Within r²SCAN shifted to the HSE06 gap, tetragonal TiCu<sub>2</sub>Rb<sub>2</sub>S<sub>4</sub> in #132 is found to have a refractive index at long wavelengths of 2.26, an electronic permittivity of 5.12, a refractive index at 589 nm of 2.42, a birefringence at long wavelengths of 0.196, a birefringence at 589 nm of 0.260 and a Abbe number of 9.4.